Computed values

| Compound | System | Theory | Remark | Result |
|---|---|---|---|---|
| 2H-WS2 (P63/mmc) with As on 2.08% of the S sites (7.7×10²⁰ cm⁻³) | bulk layered crystal, periodic array of neutral dopants, at the undoped r2SCAN+rVV10 lattice, no spin-orbit coupling | r²SCAN on r²SCAN+rVV10 geometries | not checked against measurements | VBM shift upon doping, with host-core alignment 0.078 eV; spectral weight retained by the valence band edge 97 %; VBM weight on As 2.1 %; host-core-aligned shift of the conduction band minimum (CBM) with doping 0.021 eV; spectral weight retained by the conduction band edge 97 %; As character of the CBM 0.2 % |
| ZnO (P63mc) with Ge on 1.39% of the Zn sites (5.9×10²⁰ cm⁻³) | periodic array of neutral dopants, at the undoped r2SCAN lattice, no spin-orbit coupling | r2SCAN | not checked against measurements | VBM shift upon doping, with host-core alignment -0.017 eV; spectral weight retained by the valence band edge 94 %; VBM weight on Ge 0.0 %; host-core-aligned shift of the conduction band minimum (CBM) with doping -0.113 eV; spectral weight retained by the conduction band edge 96 %; Ge character of the CBM 2.0 % |
| SiGe (F-43m) with Al on 6.25% of the Si sites (1.5×10²¹ cm⁻³) | ordered alloy, periodic array of neutral dopants, at the undoped r2SCAN lattice, no spin-orbit coupling | r2SCAN | not checked against measurements | VBM shift upon doping, with host-core alignment 0.165 eV; spectral weight retained by the valence band edge 95 %; VBM weight on Al 3.1 %; host-core-aligned shift of the conduction band minimum (CBM) with doping 0.098 eV; spectral weight retained by the conduction band edge 98 %; Al character of the CBM 1.8 % |
| hexagonal GaN (P63mc) in which Te substitutes for 2.08% of the N (dopant concentration 9.2×10²⁰ cm⁻³) | periodic array of neutral dopants, at the undoped r2SCAN lattice, no spin-orbit coupling | LAK on r²SCAN geometries | not checked against measurements | VBM shift upon doping, with host-core alignment 0.095 eV; spectral weight retained by the valence band edge 80 %; VBM weight on Te 11 %; host-core-aligned shift of the conduction band minimum (CBM) with doping -0.034 eV; spectral weight retained by the conduction band edge 94 %; Te character of the CBM 0.6 % |
| heavily titanium-doped ZnO (P63mc, 2.78% of the zinc replaced, 1.2×10²¹ dopant atoms/cm³) | periodic array of neutral dopants, at the undoped r2SCAN lattice, no spin-orbit coupling | TASK on r²SCAN geometries | not checked against measurements; dopant states pin the Fermi level, so the carrier count is an estimate | VBM shift upon doping, with host-core alignment -0.010 eV; spectral weight retained by the valence band edge 83 %; VBM weight on Ti 0.1 %; valence band edge spin splitting (minority minus majority) 0.000 eV; host-core-aligned shift of the conduction band minimum (CBM) with doping -0.069 eV; spectral weight retained by the conduction band edge 98 % |
| SiGe (F-43m) with B on 3.12% of the Si sites (7.3×10²⁰ cm⁻³) | ordered alloy, periodic array of neutral dopants, at the undoped r2SCAN lattice, no spin-orbit coupling | LAK on r²SCAN geometries | not checked against measurements | VBM shift upon doping, with host-core alignment 0.078 eV; spectral weight retained by the valence band edge 99 %; VBM weight on B 1.8 %; host-core-aligned shift of the conduction band minimum (CBM) with doping 0.064 eV; spectral weight retained by the conduction band edge 100 %; B character of the CBM 0.7 % |
| hexagonal ZnO (P63mc) in which Al substitutes for 2.08% of the Zn (dopant concentration 8.8×10²⁰ cm⁻³) | periodic array of neutral dopants, at the undoped r2SCAN lattice, no spin-orbit coupling | HSE06 on r²SCAN geometries | not checked against measurements | VBM shift upon doping, with host-core alignment -0.036 eV; spectral weight retained by the valence band edge 92 %; VBM weight on Al 0.1 %; host-core-aligned shift of the conduction band minimum (CBM) with doping -0.128 eV; spectral weight retained by the conduction band edge 100 %; Al character of the CBM 0.7 % |
| In$_{2}$O$_{3}$:Ta (Ia-3, [Ta] = 9.5×10²⁰ cm⁻³, 3.12% of In sites) | periodic array of neutral dopants, site beside 6 O, at the undoped r2SCAN lattice, site symmetry 2, no spin-orbit coupling | HSE06 on r²SCAN geometries | not checked against measurements; another form is close in energy, and other methods may prefer it | VBM shift upon doping, with host-core alignment -0.081 eV; spectral weight retained by the valence band edge 90 %; VBM weight on Ta 0.0 %; host-core-aligned shift of the conduction band minimum (CBM) with doping -0.194 eV; spectral weight retained by the conduction band edge 99 %; Ta character of the CBM 0.7 % |
| SiC (polytype 4H, P63mc) with 7.6×10²⁰ cm⁻³ of As impurities at 1.56% occupancy of the C sublattice | periodic array of neutral dopants, site beside 4 Si (hexagonal), at the undoped r2SCAN lattice, site symmetry 3m, no spin-orbit coupling | TASK on r²SCAN geometries | not checked against measurements; another form is close in energy, and other methods may prefer it | VBM shift upon doping, with host-core alignment 0.036 eV; spectral weight retained by the valence band edge 93 %; VBM weight on As 4.7 %; host-core-aligned shift of the conduction band minimum (CBM) with doping -0.095 eV; spectral weight retained by the conduction band edge 94 %; As character of the CBM 1.4 % |
| GaAs (F-43m) with 6.25% of the As atoms replaced by Si (1.4×10²¹ cm⁻³) | periodic array of neutral dopants, at the undoped r2SCAN lattice, no spin-orbit coupling | TASK on r²SCAN geometries | not checked against measurements | VBM shift upon doping, with host-core alignment 0.199 eV; spectral weight retained by the valence band edge 95 %; VBM weight on Si 6.0 %; host-core-aligned shift of the conduction band minimum (CBM) with doping 0.218 eV; spectral weight retained by the conduction band edge 96 %; Si character of the CBM 1.7 % |
| Zn-doped GaAs (F-43m, 6.9×10²⁰ cm⁻³, 3.12% of Ga sites substituted) | periodic array of neutral dopants, at the undoped r2SCAN lattice, no spin-orbit coupling | HSE06 on r²SCAN geometries | not checked against measurements | VBM shift upon doping, with host-core alignment 0.095 eV; spectral weight retained by the valence band edge 98 %; VBM weight on Zn 1.5 %; host-core-aligned shift of the conduction band minimum (CBM) with doping 0.061 eV; spectral weight retained by the conduction band edge 97 %; Zn character of the CBM 0.5 % |
| hexagonal ZnO (P63mc) in which Sb substitutes for 2.08% of the Zn (dopant concentration 8.8×10²⁰ cm⁻³) | periodic array of neutral dopants, at the undoped r2SCAN lattice, site symmetry 3m, no spin-orbit coupling | r2SCAN | not checked against measurements; another form is close in energy, and other methods may prefer it | VBM shift upon doping, with host-core alignment 0.024 eV; spectral weight retained by the valence band edge 84 %; VBM weight on Sb 0.0 %; host-core-aligned shift of the conduction band minimum (CBM) with doping 0.333 eV; spectral weight retained by the conduction band edge 71 %; Sb character of the CBM 9.4 % |
| GaAs (F-43m) with Zn on 3.7% of the Ga sites (8.1×10²⁰ cm⁻³) | periodic array of neutral dopants, at the undoped r2SCAN lattice, no spin-orbit coupling | LAK on r²SCAN geometries | not checked against measurements | VBM shift upon doping, with host-core alignment 0.103 eV; spectral weight retained by the valence band edge 96 %; VBM weight on Zn 2.8 %; host-core-aligned shift of the conduction band minimum (CBM) with doping 0.057 eV; spectral weight retained by the conduction band edge 96 %; Zn character of the CBM 0.3 % |
| hexagonal ZnO (P63mc) in which Ga substitutes for 2.08% of the Zn (dopant concentration 8.8×10²⁰ cm⁻³) | periodic array of neutral dopants, at the undoped r2SCAN lattice, no spin-orbit coupling | TASK on r²SCAN geometries | not checked against measurements | VBM shift upon doping, with host-core alignment -0.025 eV; spectral weight retained by the valence band edge 94 %; VBM weight on Ga 0.1 %; host-core-aligned shift of the conduction band minimum (CBM) with doping -0.098 eV; spectral weight retained by the conduction band edge 99 %; Ga character of the CBM 2.0 % |
| InGaZnO$_{4}$ (space group R3m) with 6.25% Lu substitution on the Zn sublattice (7.7×10²⁰ cm⁻³) | crystal with Ga and Zn in separate layers, periodic array of neutral dopants, at the undoped r2SCAN lattice, no spin-orbit coupling | LAK on r²SCAN geometries | not checked against measurements | VBM shift upon doping, with host-core alignment -0.076 eV; spectral weight retained by the valence band edge 87 %; VBM weight on Lu 0.3 %; host-core-aligned shift of the conduction band minimum (CBM) with doping 0.002 eV; spectral weight retained by the conduction band edge 99 %; Lu character of the CBM 0.9 % |
| heavily tin-doped GaN (P63mc, 6.25% of the gallium replaced, 2.7×10²¹ dopant atoms/cm³) | periodic array of neutral dopants, at the undoped r2SCAN lattice, no spin-orbit coupling | HSE06 on r²SCAN geometries | not checked against measurements | VBM shift upon doping, with host-core alignment -0.084 eV; spectral weight retained by the valence band edge 97 %; VBM weight on Sn 0.8 %; host-core-aligned shift of the conduction band minimum (CBM) with doping -0.552 eV; spectral weight retained by the conduction band edge 94 %; Sn character of the CBM 8.4 % |